Computed values

Within rev-vdW-DF2, Hf3PtTe8 (space group #164) is found to have a formation energy per atom of -0.70 eV/atom.

Sc3Y2Ga2N7 (space group #160) was studied in PBEsol, where its calculated lowest direct bandgap equals 0.973 eV.

Within r²SCAN, Fe8Co4PbGe3 (space group P-43m) is found to have a V/N of 12.2 Å3/atom.

LuFeNSe (space group #123) was studied in r²SCAN (remark: not the ground state), where its highest spin magnetic moment among all atomic sites equals 3.280 μB.

ScCu3P2 (space group #164) was studied in HSE06, where its B0 equals 119 GPa.

Within PBEsol, Ti5SnSi2 (space group #140) is found to have an average DOS within approximately ±0.4 eV of the Fermi level of 1.128 states/eV per atom.

Within PBEsol, DyPd5Ge2 (space group Immm) is found to have a ρ of 10.43 g/cm³, a mean NN distance of 2.501 angstrom, a length of lattice vector a of 3.818 angstrom, a b of 7.177 angstrom, a cell parameter along the c axis of 9.761 angstrom and a Dy-site bond length averaged over the 20 nearest neighbours of 3.399 angstrom.

Ti3Mo5 (space group #65) was studied in EAM (force field), where its G_VRH equals 93.35 GPa, its Young's modulus E in the Hill approximation equals 241.2 GPa, its isotropic Poisson ratio (VRH) equals 0.292, its aggregate compressional wave velocity VP equals 6.303 km/s, its transverse sound velocity vt of the polycrystalline aggregate equals 3.418 km/s and its θD^el equals 448.8 K.

Within HSE06, TiNbGaC (space group #187) is found to have a calculated energy band gap of 0.00 eV.

sodium hexafluoroiridate(IV) (space group #162) (under an applied pressure of 2.5 GPa) was studied in r²SCAN, where its net magnetic moment μ equals 0.11 μB per atom.

CoNi4Cu2 (space group C2/m) was studied in PET-OMat-S (machine-learned potential), where its formation energy per atom equals 0.03 eV/atom.

Be3Zn3S4Te2 (space group #156) was studied in PET-OMat-S (machine-learned potential), where its lowest ω_opt(Γ) (< 0 if imaginary) equals 36.37 cm⁻¹.

Within DSH, LaLiCdAs2 (space group #156) (under biaxial strain of +1.5% in the (0001) plane) is found to have a calculated lowest direct bandgap of 1.532 eV.

Ta2FeIr3 (space group #65) was studied in PBEsol, where its B0 equals 317 GPa.

Ni2SSe (space group P42/mcm) was studied in HSE06 (remark: doubtful), where its calculated energy band gap equals 0.76 eV.

YInCl6 (space group #5) was studied in HSE06+D3(BJ), where its optical transition energy (median) equals 10.12 eV.

P3Cl14Br (space group #87) (-3% uniaxial deformation along [110]) was studied in HSE06, where its calculated lowest direct bandgap equals 2.890 eV.

Within r2SCAN+SOC, La6Zn4CdSi (space group #65) is found to have a calculated energy band gap of 0.00 eV.

Ta7Ru (space group #139) was studied in LDA, where its average DOS within approximately ±0.2 eV of the Fermi level equals 0.851 states/eV per atom.

Within r²SCAN, OsFeP2 (space group #11) (remark: doubtful: the average over energy may be far from the value at the Fermi level itself, and can even change the other way) is found to have an average DOS within approximately ±0.2 eV of the Fermi level of 0.340 states/eV per atom.

Within PBEsol, Li2Nb2Se3S (space group #156) is found to have a θD^el of 393.3 K.

Within HSE06, tantalum digermanide (space group #180) (remark: doubtful: it includes the strain energy of another functional's geometry) is found to have a formation energy per atom of -0.27 eV/atom.

C3F6 (space group #2) (under an applied pressure of 1 GPa) was studied in r2SCAN+D4, where its calculated energy band gap equals 5.35 eV.

Within PBEsol, RhCo2Ni (space group #25) (under biaxial strain of +1.5% in the (001) plane) is found to have an average DOS within approximately ±0.2 eV of the Fermi level of 1.038 states/eV per atom, a mean magnitude of the group velocity on the Fermi surface of 2.815 10⁵ m/s, a spin polarisation near the Fermi level of -39.78 %, a highest spin magnetic moment among all atomic sites of 1.789 μB, an E_MCA (positive: easy axis, negative: easy plane) of -0.018 meV atom⁻¹ and a magnetocrystalline anisotropy energy per unit volume (positive values favor an easy axis) of -0.255 MJ/m³.

MnFe4Co4Ni (space group #99) (-1.5% uniaxial deformation along [110]) was studied in r²SCAN, where its net magnetic moment μ equals 2.10 μB per atom.

Ba3As2N (space group P-62m) was studied in r²SCAN, where its electron band mass equals 0.28 m0.

copper(I) dicyanamide (space group #63) was studied in HSE06+D3(BJ), where its onset energy of strong light absorption (abs. coeff. 10/μm) equals 3.871 eV, its optical reflectance for 589 nm light equals 13.19 %, its 589 nm refractive index equals 2.140, its absorption index k at 589 nm equals 0.000, its 193 nm refractive index equals 2.185 and its absorption index k at 193 nm equals 1.327.

CaFeRhP2 (space group #119) was studied in MACE-MPA-0 (machine-learned potential), where its V/N equals 15.1 Å3/atom.

EuAg2GeSi (space group I4mm) was studied in PET-OMat-S (machine-learned potential), where its formation energy per atom equals -0.37 eV/atom.

Ti3HfO (space group #221) was studied in HSE06, where its calculated energy band gap equals 0.00 eV.

Within PET-OMAD-S (machine-learned potential), BaAs3 (space group #12) (-1% uniaxial deformation along [001]) is found to have a V/N of 26.7 Å3/atom.

Within r2SCAN+rVV10, Mo6Ru7 (space group R-3m) (on the lattice of Mo6Co7) is found to have a calculated energy band gap of 0.00 eV.